compound  symmetry  system  theory  remark  result
FeCo  Pm-3m  uniaxial [111] strain of +1%  MACE-MPA-0 (machine-learned potential)  -  E(ε) − E(0) 1.265 meV/atom; stress along the uniaxial loading direction (positive for tension) 3.452 GPa
NiFeMn2  P4/mmm  uniaxial [110] strain of -1.5%  MACE-MPA-0 (machine-learned potential)  -  E(ε) − E(0) 0.844 meV/atom; stress along the uniaxial loading direction (positive for tension) -1.406 GPa
SnZrSi2O8  Immm  -1.5% biaxial strain parallel to (001)  CHGNet 0.3.0 (machine-learned potential)  -  E(ε) − E(0) 9.939 meV/atom; ⟨σ∥⟩ (tension positive) -10.39 GPa
SnGaCuAg5  Pmm2  uniaxial [100] strain of +0.75%  CHGNet 0.3.0 (machine-learned potential)  -  E(ε) − E(0) 0.078 meV/atom; stress along the uniaxial loading direction (positive for tension) 0.175 GPa
Al3Ga2In3N8  P3m1  uniaxial [11-20] strain of -2.4%  SevenNet-0 (machine-learned potential)  -  E(ε) − E(0) 4.896 meV/atom; stress along the uniaxial loading direction (positive for tension) -5.122 GPa
ZnAl6SiN8  Pm  +1.5% biaxial strain in the (010) plane  DFT-PBE  -  E(ε) − E(0) 5.737 meV/atom; ⟨σ∥⟩ (tension positive) 5.717 GPa
Hf3Na2Cl8  R3m  +4.5% biaxial strain parallel to (11-20)  DFT-PBEsol  -  E(ε) − E(0) 16.17 meV/atom; ⟨σ∥⟩ (tension positive) 2.569 GPa
otavite (CdCO3)  R-3c  -3.6% biaxial strain in the (10-10) plane, other dimensions held  PET-OMat-S (machine-learned potential)  -  E(ε) − E(0) 21.62 meV/atom; ⟨σ∥⟩ (tension positive) -8.715 GPa
RbCdSb  P4/nmm  +2.4% biaxial strain in the (001) plane  DFT-r2SCAN  doubtful  E(ε) − E(0) 5.092 meV/atom
Ge2SSe  Pmn2_1  applied [100]–[001] shear of +1.2%  DFT (LDA)  -  E(ε) − E(0) 0.482 meV/atom; shear stress 0.633 GPa
GaAl3P4  Cm  uniaxial [010] strain of +3.6%  DFT-PBEsol  -  E(ε) − E(0) 9.777 meV/atom; stress along the uniaxial loading direction (positive for tension) 4.247 GPa
scheelite-type AgTcO4  I41/a  +2% uniaxial strain along [001]  DFT-PBE  -  E(ε) − E(0) 0.139 meV/atom; stress along the uniaxial loading direction (positive for tension) 0.153 GPa
2H-SnS2  P-3m1  -3.6% biaxial strain in the (0001) plane  PBE+D3(BJ)  -  E(ε) − E(0) 29.86 meV/atom; ⟨σ∥⟩ (tension positive) -6.196 GPa
pyrochlore Ti2La2O7  -  +1% biaxial strain parallel to (110)  DFT-PBEsol  -  E(ε) − E(0) 2.490 meV/atom; ⟨σ∥⟩ (tension positive) 3.333 GPa
Zn3MgO4  P3m1  uniaxial [1-100] strain of +1.6%  PET-OMAD-S+D3(BJ) (machine-learned potential)  -  E(ε) − E(0) 0.987 meV/atom; stress along the uniaxial loading direction (positive for tension) 1.757 GPa
Al3AsSb2  P3m1  applied [0001]–[1-100] shear of +3%  DFT-PBE  -  E(ε) − E(0) 2.301 meV/atom; shear stress 0.872 GPa
bcc Ta  -  +1.5% biaxial strain parallel to (001), zero out-of-plane strain  DFT-PBEsol  doubtful  E(ε) − E(0) 10.46 meV/atom
ZnHgSeTe  R3m  uniaxial [11-20] strain of -1%  DFT-HSE06  doubtful: it includes the strain energy of another functional's geometry  E(ε) − E(0) -0.156 meV/atom
rock salt LiH  -  +3% uniaxial deformation along [110], cell otherwise fixed  DFT-r2SCAN  -  E(ε) − E(0) 2.121 meV/atom; stress along the uniaxial loading direction (positive for tension) 2.741 GPa
HfTi3O8  Cmmm  +1.5% biaxial strain in the (010) plane, other dimensions held  DFT-PBEsol  doubtful  E(ε) − E(0) 8.974 meV/atom
ZnHgTe2  P-4m2  +1% biaxial strain in the (001) plane  DFT (LDA)  -  E(ε) − E(0) 0.942 meV/atom; ⟨σ∥⟩ (tension positive) 0.492 GPa
NbZrHf4N6  P3m1  -3% biaxial strain parallel to (0001)  PET-OMat-S (machine-learned potential)  -  E(ε) − E(0) 26.72 meV/atom; ⟨σ∥⟩ (tension positive) -12.84 GPa
anatase (TiO2)  -  +3% biaxial strain parallel to (001), zero out-of-plane strain  GFN1-xTB (tight binding)  -  E(ε) − E(0) 18.56 meV/atom; ⟨σ∥⟩ (tension positive) 8.887 GPa
BaSr2Ti3O9  P-3m1  +2.25% biaxial strain in the (0001) plane, other dimensions held  SevenNet-l3i5 (machine-learned potential)  -  E(ε) − E(0) 15.12 meV/atom; ⟨σ∥⟩ (tension positive) 8.204 GPa